Relaxed structures from a DFT study of an O vacancy near the interface of HfO2/SiO2 on Si0.75Ge0.25(001) strained to Si

They can include metastable forms and reference structures, such as a clean host or a free molecule. Learned potentials proposed many of the starting structures, and made any amorphous part.

A periodic cell (Ge22H4Hf33O129Si100, charge +1, net moment 1 μB), relaxed in r2SCAN:
288
Lattice="10.8885 0 0 0 10.8885 0 1.0626 -0.3853 38.1647" pbc="T T T"
O 2.87 2.763 0.085
O 8.341 8.131 0.136
Si 4.072 3.866 0.215
Si 9.5 9.272 0.196
Si 1.618 1.75 0.321
Si 2.025 7.056 0.288
Si 4.102 9.386 0.264
Si 7.231 6.979 0.399
Si 7.53 1.804 0.478
Si 9.176 3.571 0.475
Ge 2.86 0.056 1.523
Si 0.275 8.143 1.488
Si 8.547 0.055 1.627
Si 5.708 2.78 1.597
Si 3.1 5.507 1.633
Ge 5.619 8.184 1.622
Ge 8.337 5.388 1.722
Ge 0.097 2.757 1.76
Si 4.33 1.373 2.919
Si 9.845 6.788 2.946
Ge 1.593 4.208 2.989
Si 1.557 9.521 2.952
Ge 7.056 9.613 2.957
Si 6.951 4.091 3.121
Si 4.371 6.806 3.097
Si 9.801 1.292 3.165
Ge 2.973 2.731 4.344
Ge 8.442 8.159 4.331
Si 5.651 0.043 4.354
Si 8.382 2.714 4.41
Si 0.239 5.508 4.42
Si 2.95 8.202 4.35
Si 5.691 5.474 4.497
Si 0.299 10.841 4.45
Si 7.015 1.367 5.733
Si 1.608 6.855 5.733
Si 4.329 9.546 5.745
Si 1.633 1.354 5.787
Si 4.302 4.106 5.766
Si 9.774 4.093 5.76
Si 7.085 6.827 5.805
Si 9.784 9.519 5.755
Ge 8.399 0.005 7.111
Si 0.254 2.725 7.129
Ge 5.658 2.719 7.123
Ge 2.952 5.488 7.136
Ge 0.227 8.148 7.148
Si 5.7 8.194 7.14
Si 3.016 0.03 7.152
Si 8.453 5.469 7.152
Si 9.785 1.365 8.499
Si 1.591 4.099 8.505
Ge 7.048 4.112 8.525
Si 4.368 6.818 8.524
Ge 1.631 9.541 8.531
Si 7.054 9.534 8.53
Si 4.341 1.371 8.561
Si 9.775 6.797 8.571
Si 5.741 0.028 9.902
Si 11.099 -0.003 9.872
Ge 8.418 2.697 9.933
Si 2.998 2.805 9.864
Si 11.146 5.43 9.906
Si 5.679 5.465 9.922
Si 8.409 8.184 9.904
Ge 3.014 8.143 9.965
Si 1.595 1.417 11.088
Si 7.042 6.826 11.249
Si 4.352 4.112 11.336
Si 9.754 4.13 11.266
Si 1.623 6.719 11.323
Si 9.771 9.529 11.298
Si 4.421 9.574 11.262
Si 7.058 1.336 11.368
Ge 3.006 0.154 12.463
Ge 11.128 2.687 12.524
Si 11.141 8.114 12.608
Si 8.43 -0.031 12.739
Si 5.721 2.75 12.719
Ge 8.393 5.492 12.675
Ge 5.744 8.193 12.694
Si 3.011 5.446 12.766
Si 1.698 9.547 13.737
Si 4.381 1.339 14.043
Si 9.786 1.397 14.028
Ge 1.619 3.933 14.034
Si 7.032 4.115 14.121
Si 9.832 6.821 14.078
Si 4.303 6.91 14.142
Ge 7.175 9.491 14.255
Si 0.456 0.04 15.113
Si 3.437 8.884 15.181
Si 10.96 5.178 15.284
Si 5.253 10.44 15.265
Si 2.744 2.309 15.385
Si 8.699 2.993 15.359
Si 5.91 5.781 15.395
Si 8.334 7.837 15.605
O 9.816 4.108 15.845
O 7.145 6.75 15.828
O 1.854 0.868 15.942
H 0.807 5.837 16.383
O 11.153 10.169 16.602
H 5.392 -0.071 16.702
O 8.103 2.228 16.67
O 2.773 9.182 16.712
O 3.019 3.023 16.8
O 5.171 5.46 16.804
O 8.866 8.146 17.129
Si 1.796 10.385 17.14
O 6.362 3.557 18.062
Si 7.764 2.741 18.18
O 0.979 4.064 18.195
O 9.922 5.951 18.166
Si 2.534 3.558 18.264
Si 5.3 4.768 18.251
Si 9.664 7.545 18.437
O 2.091 -0.079 18.624
O 9.135 3.504 18.649
O 3.74 4.554 18.686
Si 10.403 4.534 18.824
O 7.367 1.519 19.131
O 2.693 2.349 19.294
O 5.975 5.64 19.432
O 8.802 7.746 19.839
Si 2.046 1.005 19.863
O 11.365 1.295 20.111
O 6.579 10.095 20.165
Si 7.439 0.573 20.436
O 10.661 4.747 20.387
O 9.037 0.287 20.611
Si 6.353 5.222 20.965
O 2.832 0.502 21.149
O 7.784 4.541 21.238
Si 10.285 1.047 21.271
Si 9.105 8.015 21.425
O 5.218 4.195 21.549
Hf 5.938 8.819 21.509
O 6.345 6.685 21.685
O 10.321 8.946 21.707
O 6.986 1.236 21.827
O 3.172 5.747 21.835
Hf 9.662 4.479 22.022
O 9.955 2.439 22.101
O 4.092 8.222 22.05
O 9.251 6.598 22.262
O 1.493 7.702 22.312
O 7.794 8.614 22.279
O 2.828 3.117 22.361
Si 3.842 4.365 22.358
O 10.913 0.271 22.543
Si 2.952 7.18 22.543
O 5.306 10.295 22.767
Hf 3.113 1.018 23.062
O 11.249 4.822 23.313
Hf 11.511 9.224 23.295
Hf 7.527 6.645 23.53
O 2.508 9.932 23.505
Hf 6.523 0.848 23.732
O 4.87 1.981 23.8
O 1.518 1.806 23.909
O 3.795 4.611 24.012
O 6.421 5.007 23.977
O 8.812 4.859 24.12
Hf 10.369 1.53 24.179
O 8.347 1.971 24.186
O 3.289 7.204 24.216
O 5.822 7.616 24.219
Hf 1.799 3.826 24.345
Hf 4.381 9.18 24.313
O 11.408 7.816 24.826
Hf 10.381 6.02 24.919
O 10.585 10.583 24.924
O 8.689 7.446 24.973
O 6.164 10.139 25.073
O 3.662 0.347 25.221
Hf 7.449 3.603 25.183
Hf 4.989 5.914 25.155
O 10.952 3.089 25.437
O 1.34 5.475 25.638
O 6.539 1.659 25.745
Hf 4.509 2.2 25.942
O 2.674 3.003 26.061
O 5.543 4.011 26.089
Hf 2.106 7.311 26.178
O 3.669 8.767 26.208
O 6.666 6.249 26.484
O 3.714 6.019 26.676
O 8.55 9.756 26.704
O 9.751 5.981 26.791
Hf 6.76 -0.268 26.944
O 1.409 0.767 27.017
Hf 8.252 7.575 26.969
O 1.23 9.105 27.04
Hf 10.467 10.402 26.973
O 7.956 3.742 27.07
Hf 2.964 10.46 27.084
O 9.879 1.443 27.183
Hf 0.898 2.707 27.332
O 4.654 0.843 27.528
O 6.452 8.78 27.727
Hf 6.471 4.895 28.061
O 1.903 6.892 28.241
O 9.928 7.934 28.199
O 7.234 1.107 28.37
O 10.35 3.897 28.374
Hf 8.837 2.477 28.544
O 2.21 3.775 28.485
O 4.876 3.612 28.584
Hf 3.33 5.464 28.659
O 7.978 6.158 28.72
Hf 9.912 5.837 28.93
O 5.185 6.353 29.015
O 2.724 9.708 29.034
O 10.578 10.324 29.051
Hf 11.679 8.497 29.151
Hf 5.571 1.853 29.382
O 0.895 1.853 29.513
O 7.266 3.456 29.57
Hf 5.736 8.294 29.563
O 5.378 10.449 29.825
O 3.701 1.481 30.066
O 11.035 6.918 30.284
O 9.247 1.868 30.439
Hf 2.331 2.947 30.368
O 2.884 5.088 30.547
O 7.355 8.181 30.538
Hf 3.575 10.335 30.685
Hf 10.871 0.478 30.758
O 9.508 4.653 30.902
O 4.362 8.437 31.047
O 0.888 9.344 31.056
O 5.824 2.487 31.402
Hf 7.901 3.228 31.562
O 1.921 0.838 31.769
O 1.027 3.67 31.813
Si 10.549 4.485 32.118
Si 7.684 8.389 32.106
O 3.474 3.357 32.24
O 7.048 4.915 32.234
Hf 11.137 7.847 32.308
O 9.853 0.081 32.445
O 2.365 7.189 32.426
O 9.144 7.83 32.378
O 7.432 9.938 32.471
Hf 2.485 5.163 32.624
Si 4.807 2.58 32.678
O 7.775 1.691 32.798
O 11.206 5.792 32.79
O 6.469 7.577 32.921
O 3.189 9.817 32.86
Si 8.377 0.23 33.084
O 4.241 1.096 33.051
O 4.699 5.922 33.107
Hf 4.028 7.929 33.123
Si 2.728 0.456 33.154
O 9.729 3.563 33.214
Si 6.349 5.922 33.252
O 5.427 3.301 34.004
O 11.19 8.703 34.096
O 1.91 0.762 34.475
O 2.413 5.167 34.587
O 8.237 0.042 34.708
O 7.169 5.824 34.662
Si 9.96 3.414 34.874
O 3.393 7.585 34.982
O 11.49 2.867 35.211
O 8.772 2.487 35.424
O 9.624 4.895 35.416
O 9.248 7.455 35.403
O 3.474 2.534 35.487
Si 5.102 2.784 35.531
Si 10.748 8.119 35.524
Si 1.942 1.951 35.585
Si 8.478 6.044 35.61
Si 2.42 6.42 35.604
Si 7.788 1.219 35.716
O 6.177 1.549 35.679
O 11.804 6.953 35.9
O 5.446 3.788 36.775
O 10.817 9.205 36.766
O 1.857 1.266 37.053
O 2.844 5.847 37.071
O 7.874 5.968 37.119
O 8.121 0.751 37.219
H 5.82 9.57 37.223
H 10.746 3.633 37.331
O 4.053 7.896 37.964

A periodic cell (Ge22H4Hf33O129Si100, charge +1, net moment 1 μB), relaxed in r2SCAN:
288
Lattice="10.8885 0 0 0 10.8885 0 1.0626 -0.3853 38.1647" pbc="T T T"
O 2.834 2.755 0.106
Si 4.041 3.852 0.219
O 8.302 8.127 0.156
Si 9.469 9.26 0.197
Si 1.581 1.74 0.316
Si 1.989 7.041 0.28
Si 4.061 9.38 0.278
Si 7.197 6.967 0.394
Si 7.492 1.789 0.474
Si 9.133 3.559 0.479
Ge 2.811 0.042 1.547
Si 0.235 8.121 1.501
Si 8.498 0.039 1.637
Si 5.668 2.757 1.61
Si 3.054 5.491 1.641
Ge 5.575 8.164 1.635
Ge 8.29 5.37 1.739
Ge 0.05 2.737 1.77
Si 4.28 1.359 2.932
Ge 1.542 4.193 2.991
Si 9.796 6.772 2.953
Si 1.503 9.504 2.971
Ge 7.005 9.598 2.966
Si 6.9 4.073 3.137
Si 4.317 6.79 3.11
Si 9.747 1.278 3.177
Si 5.592 0.02 4.382
Ge 2.914 2.715 4.366
Si 8.326 2.694 4.438
Si 0.178 5.482 4.441
Ge 8.385 8.138 4.355
Si 2.891 8.18 4.378
Si 5.629 5.452 4.519
Si 0.237 10.822 4.475
Si 1.566 1.345 5.806
Si 6.955 1.344 5.757
Si 4.239 4.082 5.787
Si 9.713 4.074 5.786
Si 1.545 6.827 5.756
Si 7.021 6.808 5.825
Si 4.263 9.526 5.773
Si 9.72 9.496 5.776
Si 2.94 0.017 7.177
Ge 8.328 -0.028 7.152
Ge 5.588 2.691 7.16
Si 11.075 2.708 7.17
Ge 2.88 5.45 7.175
Si 8.385 5.449 7.183
Ge 11.042 8.119 7.182
Si 5.633 8.169 7.176
Si 9.709 1.343 8.528
Ge 6.976 4.094 8.547
Si 4.294 6.787 8.548
Ge 1.543 9.536 8.546
Si 4.266 1.343 8.596
Si 1.518 4.074 8.563
Si 9.694 6.774 8.612
Si 6.977 9.507 8.576
Si 11.002 -0.032 9.923
Si 2.923 2.759 9.923
Si 5.655 -0.002 9.955
Ge 8.326 2.663 9.967
Si 5.604 5.435 9.965
Si 11.068 5.42 9.965
Ge 2.935 8.139 9.967
Si 8.323 8.151 9.966
Si 1.528 1.348 11.139
Si 9.67 4.081 11.288
Si 1.538 6.774 11.341
Si 6.944 6.796 11.314
Si 4.34 9.518 11.301
Si 6.964 1.312 11.418
Si 4.288 4.075 11.38
Si 9.653 9.519 11.366
Ge 2.913 0.046 12.54
Ge 11.027 2.616 12.548
Ge 8.292 5.424 12.717
Si 2.958 5.5 12.724
Si 11.059 8.152 12.684
Si 8.284 -0.061 12.828
Si 5.629 2.69 12.806
Ge 5.635 8.154 12.793
Ge 1.548 4.017 13.871
Si 1.586 9.553 13.911
Si 4.249 1.258 14.098
Si 9.729 1.292 14.062
Si 9.713 6.813 14.061
Si 6.951 4.067 14.209
Si 4.184 6.881 14.237
Ge 6.983 9.481 14.397
Si 2.601 2.439 15.24
Si 10.929 5.195 15.202
Si 0.472 0.14 15.329
Si 8.72 2.952 15.346
Si 3.13 8.699 15.446
Si 5.813 5.74 15.501
Si 4.975 10.35 15.468
Si 8.255 7.79 15.649
O 1.508 1.334 15.751
O 9.819 4.105 15.774
O 7.055 6.718 15.934
H 0.845 5.804 16.278
O 3.073 3.239 16.563
O 8.279 2.174 16.707
O 11.051 10.215 16.719
H 5.238 -0.072 16.86
O 5.061 5.388 16.901
O 2.261 8.539 16.871
O 8.989 8.044 17.091
Si 1.009 9.22 17.734
O 6.546 3.575 17.965
Si 2.623 3.258 18.121
Si 7.952 2.794 18.173
O 10.381 6.067 18.195
O 1.143 3.942 18.255
Si 5.332 4.593 18.283
Si 10.037 7.662 18.309
O 2.625 1.731 18.638
O 9.272 3.664 18.585
O 3.892 4.029 18.806
Si 10.623 4.574 18.823
O 1.703 10.121 18.912
O 7.575 1.619 19.188
O 5.938 5.534 19.446
Si 1.97 0.668 19.663
O 9.228 7.87 19.739
O 11.407 1.311 20.034
O 6.659 10.157 20.123
Si 7.548 0.608 20.439
O 10.798 4.746 20.403
O 9.123 0.249 20.68
O 2.869 0.533 20.994
Si 6.403 5.192 20.965
Si 10.393 1.054 21.244
O 7.855 4.544 21.218
Si 9.257 8.038 21.36
Hf 6.012 8.839 21.438
O 5.307 4.162 21.606
O 6.401 6.679 21.633
O 7.061 1.284 21.811
O 3.274 5.774 21.807
O 10.392 9.003 21.811
Hf 9.74 4.49 21.989
O 4.171 8.247 22.002
O 10.036 2.441 22.077
O 7.881 8.594 22.136
O 9.341 6.607 22.18
O 2.865 3.152 22.289
Si 3.9 4.376 22.337
O 1.575 7.722 22.306
O 11.108 0.324 22.503
Si 3.041 7.205 22.512
O 5.429 10.288 22.724
Hf 3.139 1.055 22.901
O 11.317 4.84 23.303
Hf 0.736 9.261 23.311
O 2.63 9.977 23.44
Hf 7.605 6.664 23.455
Hf 6.586 0.875 23.693
O 4.891 1.957 23.728
O 1.623 1.841 23.905
O 3.853 4.61 23.995
O 6.496 5.037 23.958
Hf 10.458 1.563 24.13
O 8.883 4.889 24.08
O 8.429 1.992 24.172
O 3.379 7.227 24.188
O 5.91 7.637 24.175
Hf 1.866 3.853 24.336
Hf 4.467 9.216 24.284
O 11.49 7.842 24.825
Hf 10.45 6.05 24.888
O 8.751 7.467 24.921
O 10.668 10.619 24.893
O 6.239 10.165 25.045
Hf 5.063 5.942 25.124
O 3.733 0.345 25.231
Hf 7.521 3.628 25.159
O 11.014 3.097 25.416
O 1.398 5.496 25.628
O 6.585 1.695 25.691
Hf 4.547 2.21 25.869
O 2.729 3.035 26.063
O 5.606 4.03 26.065
Hf 2.183 7.329 26.17
O 3.74 8.783 26.184
O 6.715 6.29 26.468
O 3.784 6.033 26.656
O 8.623 9.779 26.667
O 9.795 6.003 26.755
Hf 6.84 -0.236 26.909
Hf 8.315 7.598 26.923
Hf 10.541 10.43 26.946
O 1.474 0.788 27.011
O 1.303 9.131 27.027
O 8.011 3.768 27.052
Hf 3.04 10.485 27.063
O 9.939 1.463 27.182
Hf 0.953 2.726 27.313
O 4.707 0.909 27.511
O 6.518 8.826 27.709
Hf 6.521 4.928 28.031
O 1.963 6.91 28.226
O 9.992 7.95 28.166
O 7.281 1.143 28.338
O 10.401 3.924 28.355
Hf 8.889 2.505 28.526
O 2.25 3.796 28.48
O 4.916 3.678 28.59
Hf 3.395 5.474 28.64
O 8.033 6.183 28.693
Hf 9.963 5.864 28.898
O 5.237 6.395 28.997
O 2.784 9.722 29.029
O 10.631 10.339 29.027
Hf 0.848 8.517 29.131
Hf 5.607 1.891 29.342
O 0.928 1.874 29.503
O 7.305 3.475 29.549
Hf 5.781 8.331 29.536
O 5.425 10.485 29.805
O 3.742 1.513 30.05
O 11.074 6.943 30.269
O 9.28 1.885 30.424
Hf 2.365 2.969 30.352
O 2.924 5.116 30.533
O 7.392 8.197 30.521
Hf 10.905 0.494 30.735
Hf 3.628 10.367 30.671
O 9.537 4.67 30.89
O 4.423 8.473 31.047
O 0.918 9.365 31.042
O 5.856 2.51 31.388
Hf 7.931 3.244 31.537
O 1.953 0.861 31.752
O 1.059 3.696 31.801
Si 10.578 4.507 32.105
Si 7.712 8.406 32.089
O 3.502 3.38 32.227
O 7.078 4.928 32.224
Hf 11.162 7.871 32.287
O 9.884 0.095 32.429
O 2.393 7.217 32.41
O 9.172 7.847 32.369
O 7.46 9.956 32.453
Hf 2.515 5.188 32.597
Si 4.836 2.602 32.66
O 7.809 1.711 32.787
O 11.233 5.817 32.777
O 6.502 7.592 32.91
O 3.218 9.838 32.854
O 4.267 1.12 33.042
Si 8.408 0.247 33.063
Si 2.753 0.476 33.136
O 4.724 5.943 33.088
Hf 4.056 7.952 33.105
O 9.761 3.584 33.208
Si 6.372 5.938 33.232
O 5.437 3.32 34.001
O 11.2 8.714 34.092
O 1.925 0.777 34.456
O 2.434 5.178 34.567
O 8.261 0.054 34.69
O 7.178 5.832 34.653
Si 9.975 3.426 34.862
O 3.417 7.594 34.974
O 11.501 2.88 35.216
O 8.79 2.495 35.419
O 9.633 4.901 35.42
O 9.256 7.457 35.408
O 3.483 2.534 35.495
Si 5.109 2.788 35.519
Si 10.758 8.121 35.513
Si 1.949 1.958 35.572
Si 8.483 6.047 35.601
Si 2.438 6.43 35.581
Si 7.801 1.228 35.693
O 6.189 1.559 35.663
O 11.823 6.965 35.891
O 5.437 3.773 36.789
O 10.804 9.192 36.776
O 1.845 1.263 37.041
O 2.843 5.842 37.056
O 7.865 5.964 37.109
O 8.113 0.752 37.203
H 5.779 9.572 37.241
H 10.71 3.625 37.339
O 4.01 7.896 37.983

A periodic cell (Ge22H4Hf33O129Si100), relaxed in r2SCAN:
288
Lattice="10.8885 0 0 0 10.8885 0 1.0626 -0.3853 38.1647" pbc="T T T"
O 2.828 2.752 0.082
O 8.294 8.124 0.133
Si 4.034 3.849 0.23
Si 9.461 9.258 0.21
Si 1.578 1.737 0.326
Si 1.981 7.043 0.296
Si 4.051 9.376 0.289
Si 7.189 6.968 0.404
Si 7.485 1.788 0.49
Si 9.123 3.557 0.491
Ge 2.804 0.042 1.546
Si 0.224 8.118 1.505
Si 8.491 0.035 1.641
Si 5.657 2.754 1.614
Si 3.048 5.489 1.643
Ge 5.567 8.161 1.635
Ge 8.28 5.373 1.738
Ge 10.935 2.734 1.766
Si 4.271 1.356 2.943
Ge 1.535 4.191 3
Si 9.786 6.771 2.967
Si 1.497 9.503 2.975
Ge 6.997 9.595 2.975
Si 6.893 4.072 3.14
Si 4.312 6.787 3.116
Si 9.744 1.276 3.179
Si 5.586 0.018 4.379
Ge 2.906 2.714 4.362
Si 8.321 2.692 4.433
Si 0.176 5.484 4.438
Ge 8.377 8.137 4.353
Si 2.885 8.178 4.376
Si 5.624 5.45 4.52
Si 0.23 10.821 4.475
Si 1.56 1.344 5.808
Si 6.949 1.344 5.759
Si 4.231 4.08 5.79
Si 9.709 4.074 5.785
Si 1.538 6.828 5.761
Si 7.015 6.808 5.829
Si 4.257 9.525 5.776
Si 9.712 9.496 5.78
Ge 8.322 -0.026 7.144
Si 2.934 0.016 7.173
Ge 5.582 2.691 7.151
Si 11.068 2.707 7.165
Si 8.381 5.448 7.178
Ge 2.874 5.452 7.167
Ge 11.036 8.119 7.176
Si 5.626 8.167 7.173
Si 9.703 1.343 8.529
Ge 6.969 4.092 8.546
Ge 1.536 9.536 8.547
Si 4.262 1.343 8.594
Si 1.512 4.075 8.559
Si 4.286 6.787 8.55
Si 9.689 6.774 8.61
Si 6.973 9.509 8.573
Si 5.65 -0.002 9.948
Si 10.998 -0.031 9.912
Si 2.917 2.76 9.914
Ge 8.32 2.665 9.954
Si 5.599 5.435 9.953
Si 11.062 5.42 9.958
Ge 2.929 8.139 9.958
Si 8.318 8.153 9.958
Si 1.522 1.351 11.135
Si 9.664 4.08 11.284
Si 1.532 6.774 11.337
Si 6.938 6.796 11.309
Si 4.332 9.521 11.299
Si 6.96 1.314 11.41
Si 4.283 4.077 11.373
Si 9.65 9.521 11.361
Ge 2.909 0.05 12.524
Ge 11.021 2.619 12.532
Ge 8.289 5.429 12.699
Si 2.954 5.5 12.715
Si 11.055 8.154 12.675
Si 8.28 -0.058 12.818
Si 5.623 2.69 12.794
Ge 5.628 8.155 12.779
Ge 1.544 4.015 13.865
Si 1.583 9.558 13.904
Si 4.244 1.26 14.091
Si 9.726 1.297 14.056
Si 9.707 6.815 14.055
Si 6.947 4.071 14.195
Si 4.183 6.878 14.232
Ge 6.979 9.481 14.388
Si 2.599 2.438 15.226
Si 10.921 5.195 15.186
Si 0.47 0.146 15.314
Si 8.714 2.959 15.327
Si 3.132 8.7 15.43
Si 5.814 5.739 15.485
Si 4.97 10.346 15.454
Si 8.247 7.792 15.635
O 1.508 1.336 15.756
O 9.811 4.11 15.777
O 7.049 6.72 15.94
H 0.831 5.803 16.269
O 3.071 3.237 16.558
O 8.267 2.185 16.697
O 11.048 10.224 16.715
H 5.223 -0.076 16.848
O 5.072 5.374 16.895
O 2.262 8.543 16.866
O 8.978 8.045 17.089
Si 1.008 9.225 17.714
O 6.53 3.55 18.006
Si 2.618 3.261 18.108
Si 7.951 2.789 18.164
O 10.376 6.072 18.204
O 1.137 3.941 18.255
Si 5.324 4.588 18.277
Si 10.035 7.67 18.293
O 2.619 1.737 18.642
O 9.263 3.666 18.59
O 3.88 4.036 18.806
Si 10.617 4.575 18.813
O 1.696 10.119 18.91
O 7.61 1.599 19.18
O 5.927 5.534 19.446
Si 1.961 0.666 19.65
O 9.236 7.88 19.74
O 11.397 1.306 20.032
O 6.661 10.155 20.126
Si 7.551 0.606 20.439
O 10.792 4.738 20.4
O 9.117 0.237 20.717
O 2.859 0.535 20.99
Si 6.395 5.187 20.96
Si 10.395 1.05 21.25
O 7.848 4.543 21.228
Si 9.256 8.035 21.358
Hf 6.011 8.831 21.429
O 5.301 4.158 21.608
O 6.391 6.672 21.637
O 7.046 1.292 21.802
O 3.27 5.775 21.811
O 10.379 9.002 21.838
Hf 9.739 4.488 21.982
O 4.169 8.247 22.012
O 10.038 2.437 22.085
O 7.874 8.583 22.134
O 9.34 6.602 22.179
O 2.854 3.155 22.289
Si 3.894 4.375 22.337
O 1.573 7.723 22.311
O 11.124 0.326 22.506
Si 3.038 7.205 22.517
O 5.439 10.277 22.722
Hf 3.124 1.056 22.89
O 11.312 4.838 23.306
Hf 0.736 9.262 23.319
O 2.634 9.978 23.442
Hf 7.601 6.656 23.45
Hf 6.581 0.876 23.683
O 4.879 1.947 23.722
O 1.621 1.843 23.913
O 3.849 4.606 23.996
O 6.491 5.031 23.962
Hf 10.456 1.564 24.132
O 8.878 4.887 24.083
O 8.426 1.988 24.172
O 3.376 7.224 24.192
O 5.908 7.631 24.181
Hf 1.862 3.854 24.34
Hf 4.468 9.214 24.283
O 11.487 7.843 24.832
Hf 10.445 6.05 24.888
O 8.745 7.464 24.921
O 10.666 10.62 24.896
O 6.237 10.166 25.045
Hf 5.06 5.939 25.128
O 3.73 0.341 25.242
Hf 7.518 3.625 25.161
O 11.009 3.096 25.421
O 1.393 5.496 25.63
O 6.579 1.696 25.684
Hf 4.541 2.205 25.866
O 2.726 3.035 26.068
O 5.602 4.027 26.07
Hf 2.182 7.328 26.175
O 3.738 8.78 26.186
O 6.711 6.289 26.472
O 3.78 6.03 26.659
O 8.621 9.779 26.668
O 9.792 6.004 26.756
Hf 6.838 -0.234 26.908
Hf 8.312 7.596 26.923
O 1.472 0.785 27.014
O 1.302 9.131 27.031
Hf 10.54 10.428 26.951
O 8.008 3.768 27.053
Hf 3.039 10.482 27.069
O 9.937 1.461 27.186
Hf 0.952 2.724 27.319
O 4.707 0.912 27.513
O 6.512 8.832 27.709
Hf 6.519 4.928 28.035
O 1.964 6.912 28.23
O 9.99 7.953 28.166
O 7.279 1.146 28.336
O 10.398 3.926 28.355
Hf 8.888 2.506 28.53
O 2.248 3.798 28.482
O 4.914 3.684 28.598
Hf 3.395 5.473 28.648
O 8.031 6.185 28.694
Hf 9.961 5.864 28.903
O 5.236 6.399 28.998
O 2.782 9.725 29.037
O 10.629 10.34 29.029
Hf 0.845 8.517 29.138
Hf 5.605 1.893 29.347
O 0.926 1.875 29.502
Hf 5.776 8.335 29.539
O 7.305 3.477 29.551
O 5.426 10.493 29.811
O 3.738 1.516 30.047
O 11.074 6.941 30.267
O 9.28 1.886 30.424
Hf 2.361 2.972 30.358
O 2.921 5.115 30.535
O 7.388 8.198 30.521
Hf 10.903 0.494 30.741
Hf 3.63 10.372 30.679
O 9.537 4.672 30.888
O 4.421 8.478 31.048
O 0.908 9.365 31.047
O 5.85 2.516 31.388
Hf 7.928 3.247 31.545
O 1.95 0.86 31.75
O 1.054 3.695 31.802
Si 10.573 4.508 32.108
Si 7.709 8.403 32.091
O 3.497 3.379 32.229
O 7.072 4.931 32.221
Hf 11.16 7.872 32.301
O 9.879 0.098 32.429
O 2.391 7.216 32.41
O 9.169 7.842 32.361
O 7.46 9.953 32.453
Hf 2.511 5.187 32.608
Si 4.832 2.603 32.665
O 7.801 1.706 32.776
O 11.23 5.816 32.777
O 6.499 7.591 32.909
O 3.21 9.837 32.852
O 4.263 1.113 33.026
Si 8.403 0.246 33.068
Si 2.747 0.476 33.139
O 4.72 5.943 33.087
Hf 4.051 7.951 33.115
O 9.751 3.585 33.203
Si 6.369 5.937 33.237
O 5.434 3.317 34.003
O 11.187 8.72 34.095
O 1.918 0.778 34.453
O 2.435 5.182 34.569
O 8.254 0.056 34.69
O 7.175 5.831 34.652
Si 9.968 3.426 34.867
O 3.411 7.594 34.972
O 11.496 2.879 35.204
O 8.777 2.495 35.404
O 9.627 4.904 35.411
O 9.248 7.457 35.396
O 3.477 2.533 35.477
Si 5.104 2.788 35.528
Si 10.747 8.126 35.522
Si 1.944 1.955 35.579
Si 8.477 6.048 35.611
Si 2.432 6.43 35.594
Si 7.794 1.228 35.703
O 6.182 1.554 35.654
O 11.813 6.962 35.873
O 5.433 3.772 36.789
O 10.802 9.191 36.779
O 1.842 1.259 37.038
O 2.832 5.846 37.063
O 7.858 5.964 37.11
O 8.112 0.757 37.206
H 5.769 9.565 37.248
H 10.682 3.605 37.336
O 3.997 7.896 37.977
